{"compound": "MgZnSi2N4", "space_group": "P2_1, No. 4", "system": "+1.5% biaxial strain in the (001) plane", "method": "HSE06@PBE", "theoretical bandgap energy [eV]": 5.01}